{"compound": "Ti3Pb2SrO9", "space_group": "Pm", "system": "neutral Pb-site vacancy (V_{Pb}) (site 1 of 2), pure-element reservoirs, 30-atom supercell", "method": "BLYP", "remark": "doubtful: it includes the strain energy of another functional's geometry", "defect formation energy [eV]": 3.45}
{"compound": "fergusonite NbYO4", "system": "substitutional As impurity at the Nb site (As_{Nb}), 1 out of 4", "method": "DFT-LDA", "remark": "doubtful: it includes the strain energy of another functional's geometry", "substitutional energy [eV]": 5.49}
{"compound": "Ta2TiMgO8", "space_group": "C2", "system": "neutral Ta-site vacancy (V_{Ta}) (6-fold site), pure-element reservoirs, 24-atom supercell", "method": "r2SCAN+D3(BJ)", "remark": "doubtful: it includes the strain energy of another functional's geometry", "defect formation energy [eV]": 17.09}
{"compound": "Zn5Cd2MgO8", "space_group": "Pm", "system": "neutral Cd-site vacancy (V_{Cd}) (site 1 of 2), pure-element reservoirs, 32-atom supercell", "method": "AM05", "remark": "doubtful: it includes the strain energy of another functional's geometry", "defect formation energy [eV]": 4.67}
{"compound": "Zn2Hg2SeTe3", "space_group": "P3m1", "method": "PET-OMAD-S (machine-learned potential)", "formation energy per atom [eV per atom]": -0.27}
{"compound": "Cu2HPS4", "space_group": "P1", "method": "r²SCAN", "ρ_calc [g/cm³]": 3.553, "mean nearest-neighbour distance [Å]": 1.928, "length of lattice vector a [Å]": 5.050, "unit cell dimension b [Å]": 5.137, "cell length c [Å]": 6.260, "mean nearest-neighbour (NN) distance of copper for a coordination number of 4 [Å]": 2.292}
{"compound": "GaNi2Pt", "space_group": "I-4m2", "system": "(100) facet, t_film = 3.7 Å", "method": "TASK", "DOS within ~0.2 eV of EF [states/eV per atom]": 1.094}
{"compound": "W4Ti", "space_group": "I4/m", "system": "(110) facet, t_film = 5.0 Å", "method": "r2SCAN+rVV10", "DOS within ~0.2 eV of EF [states/eV per atom]": 0.871}
{"compound": "PtGe2", "space_group": "Pnnm", "system": "substitutional Mn impurity at the Pt site (Mn_{Pt}), 1 out of 8", "method": "WC", "DOS within ~0.4 eV of EF [states/eV per atom]": 0.393, "spin polarisation in the vicinity of the Fermi level [%]": -1.82, "total spin moment per cell [μB]": 2.442, "maximum spin magnetic moment on a single atom [μB]": 2.491}
{"compound": "Hf5N4", "space_group": "R-3m", "system": "(10-11) facet, t_film = 5.5 Å", "method": "r²SCAN", "remark": "doubtful: the cells may differ in a second way, such as a distortion that only some of them made, so their differences needn't come from the stated change", "DOS within ~0.2 eV of EF [states/eV per atom]": 0.480}
{"compound": "NiCo2Ru", "space_group": "P-6m2", "system": "(11-20) facet, t_film = 5.1 Å", "method": "GGA-PBEsol", "vacuum work function [eV]": 4.60}
{"compound": "SrRh6Ge3Si", "space_group": "P-6m2", "method": "revTPSS", "DOS within ~0.4 eV of EF [states/eV per atom]": 0.407}
{"compound": "Nb2LuYO8", "space_group": "P2", "method": "B1WC", "theoretical maximum gap around the Fermi energy [eV]": 4.849, "theoretical E_LUMO − E_HOMO [eV]": 4.849}
{"compound": "Bi2Sb4S2Te7", "space_group": "P3m1", "system": "substitutional Cl impurity at the Te site (Cl_{Te}) (site 5 of 7), 1 out of 21", "method": "SevenNet-0+D3(BJ) (machine-learned potential)", "substitutional energy [eV]": -1.05}
{"compound": "NiSrSi2", "space_group": "R3m", "system": "(11-20) facet, t_film = 9.7 Å", "method": "HSE03", "remark": "doubtful", "DOS within ~0.2 eV of EF [states/eV per atom]": 0.370}
{"compound": "CsMg4As3", "space_group": "P4/mmm", "method": "SevenNet-0 (machine-learned potential)", "V/N [Å^3/atom]": 27.6}
{"compound": "Ni2CoNaO6", "space_group": "C2/m", "system": "(100) facet, t_film = 9.3 Å", "method": "HSE12s", "theoretical bandgap energy [eV]": 1.88}
{"compound": "AlNi12Si3", "space_group": "P4/mmm", "system": "substitutional Pt impurity at the Ni site (Pt_{Ni}) (site 3 of 5), dopant: Pt, 4.17%", "method": "r2SCAN+rVV10", "DOS within ~0.4 eV of EF [states/eV per atom]": 0.717}
{"compound": "InY2P", "space_group": "R-3m", "method": "GGA-PBEsol", "lowest zone-center optical phonon frequency (negative if imaginary) [cm^-1]": 93.12}
{"compound": "InSeO3F", "space_group": "P21/m", "method": "DFT-LDA", "theoretical bandgap energy [eV]": 2.75}
{"compound": "AgPdY2", "space_group": "P4/mmm", "system": "(110) facet, t_film = 14.9 Å", "method": "GGA-PBEsol", "surface energy [J m-2]": 1.07}
{"compound": "hexagonal Laves phase Cr2Nb", "system": "(10-10) facet, t_film = 12.6 Å", "method": "MS0", "DOS within ~0.2 eV of EF [states/eV per atom]": 0.974}
{"compound": "α-As2Te3", "space_group": "C2/m", "system": "Mn substituting for Te (site 3 of 3), 1 in 18", "method": "r2SCAN+rVV10", "mean dopant–neighbour distance over the 3 closest atoms [Å]": 2.725, "relative change in volume per atom [%]": -2.613}
{"compound": "Co3Ir2", "space_group": "I4/mmm", "method": "GGA-PBEsol", "length of lattice vector a [Å]": 2.635, "cell length c [Å]": 17.29, "ρ_calc [g/cm³]": 15.53, "mean nearest-neighbour distance [Å]": 2.495, "shortest interatomic distance [Å]": 2.435}
{"compound": "PtNaCsAs2", "space_group": "Cmcm", "system": "(100) facet, t_film = 10.2 Å", "method": "r2SCAN+D3(BJ)", "remark": "doubtful: it includes the strain energy of another functional's geometry", "surface energy [J m-2]": 0.50}
{"compound": "FeMoTi2", "space_group": "P4/mmm", "method": "r²SCAN", "V/N [Å^3/atom]": 14.2}
{"compound": "Ti3WO8", "space_group": "Immm", "system": "(010) facet, t_film = 9.8 Å", "method": "HSE", "magnetic moment [μB/atom]": 0.17}
{"compound": "InPd2Yb2", "space_group": "P4/mbm", "system": "substitutional Cd impurity at the In site (Cd_{In}), 1 out of 6", "method": "r²SCAN", "length of lattice vector a [Å]": 7.492, "cell length c [Å]": 3.876, "mean dopant–neighbour distance over the 4 closest atoms [Å]": 2.942, "relative change in volume per atom [%]": -0.003}
{"compound": "Sr2Ba2S3O", "space_group": "I4/mmm", "method": "GGA-PBEsol", "remark": "doubtful: two programs disagree under PBEsol", "hole eff. mass (directional harmonic avg.) [m0]": 1.188}
{"compound": "Ca2Bi3", "space_group": "C2/m", "system": "(110) surface, 12.0 Å film", "method": "r²SCAN", "vacuum work function [eV]": 3.84}
{"compound": "TaKN2", "space_group": "I-42d", "system": "substitutional O impurity at the N site (O_{N}), 1 out of 16", "method": "HSE", "remark": "doubtful: it includes the strain energy of another functional's geometry", "substitutional energy [eV]": -1.00}
{"compound": "Zn2HgSeTe2", "space_group": "P3m1", "system": "substitutional Au impurity at the Zn site (Au_{Zn}) (site 2 of 4), 1 out of 12", "method": "r²SCAN", "length of lattice vector a [Å]": 4.316, "cell length c [Å]": 21.38, "mean dopant–neighbour distance over the 4 closest atoms [Å]": 2.704, "relative change in volume per atom [%]": 0.022}